bare Cu(111) surface, reaction SiH4 → SiH3* + H* (dissociative adsorption), surface supercell of 0.88 nm² by RPBE//r²SCAN+rVV10 (remark: r2SCAN+rVV10 missed its lab check on barriers) => activation energy with respect to the adsorbed reactant 0.02 eV, transition-state energy relative to the separated reactants 0.47 eV, activation energy for the back reaction 0.51 eV, overall activation energy, largest rise from any state to a later one 0.47 eV
amorphous SiO2 with 4.1 OH per 100 Å² of surface, reaction pyrrole → NC4H4* + H* (by N-H scission, opening one of the surface's Si-O bonds), supercell area of 1.45 nm² by r²SCAN+rVV10 (remark: this method missed its lab check on barriers; one patch of a glass that a learned potential made; the adsorbed and transition states count from slightly different forms of the surface; the slab has a lower form) => energy barrier with respect to the adsorbed state 2.20 eV